Calculated properties

1. anatase TiO2 (I41/amd), -3% biaxial strain in the (001) plane: DFT (PBEsol) frequency of the lowest Γ-point optical mode (negative values denote imaginary frequencies) 132.9 cm-1, average high-frequency dielectric constant 6.566, polarization-averaged long-wavelength refractive index 2.562, extraordinary minus ordinary refractive index -0.132 [measured: unstrained TiO2 (anatase, I41/amd): electronic permittivity = 6.25 (single crystal, from square of refractive index), refractive index = 2.52, size of the birefringence = 0.073 (at 589 nm, uniaxial negative)]
2. hcp Ag, under biaxial strain of -1.2% in the (0001) plane: DFT (PBE) frequency of the lowest Γ-point optical mode (negative values denote imaginary frequencies) 61.73 cm-1